DFT results

Sc (space group P63/mmc), cleavage on the (11-20) plane / DFT (r2SCAN) (remark: this method missed its lab check; a lower, probably false magnetic state was set aside; leaves out plastic flow and lattice trapping) / Griffith mode-I fracture toughness (lowest over the crack front's directions): 0.458 MPa m^0.5 / Griffith mode-I fracture toughness (highest over the crack front's directions): 0.463 MPa m^0.5
ZrN (space group Fm-3m), cleavage on the (111) plane / DFT (r2SCAN) (remark: this method missed its lab check; r2SCAN probably overstates the clean faces' magnetism; leaves out plastic flow and lattice trapping) / Griffith mode-I fracture toughness: 1.44 MPa m^0.5
Pd2Al3 (space group P-3m1), cleavage along the (10-10) plane, hP5 Ni2Al3-type / DFT (r2SCAN) (remark: this method missed its lab check; leaves out plastic flow and lattice trapping) / Griffith mode-I fracture toughness (lowest over the crack front's directions): 0.78 MPa m^0.5 / Griffith mode-I fracture toughness (highest over the crack front's directions): 0.80 MPa m^0.5
SiC (space group P63mc), cleavage on the (11-20) plane, 4H polytype / DFT (r2SCAN) (remark: this method missed its lab check; leaves out plastic flow and lattice trapping) / Griffith mode-I fracture toughness (lowest over the crack front's directions): 1.71 MPa m^0.5 / Griffith mode-I fracture toughness (highest over the crack front's directions): 1.75 MPa m^0.5
InP (space group F-43m), cleavage along the (111) plane / DFT (r2SCAN) (remark: this method missed its lab check; may depend on the slab's thickness; leaves out plastic flow and lattice trapping) / Griffith mode-I fracture toughness (lowest over the crack front's directions): 0.419 MPa m^0.5 / Griffith mode-I fracture toughness (highest over the crack front's directions): 0.423 MPa m^0.5
SrF2 (space group Fm-3m), cleavage along the (211) plane, fluorite structure / DFT (r2SCAN) (remark: this method missed its lab check; the clean faces are a reconstruction, which may need heat to form; leaves out plastic flow and lattice trapping) / Griffith mode-I fracture toughness (lowest over the crack front's directions): 0.366 MPa m^0.5 / Griffith mode-I fracture toughness (highest over the crack front's directions): 0.368 MPa m^0.5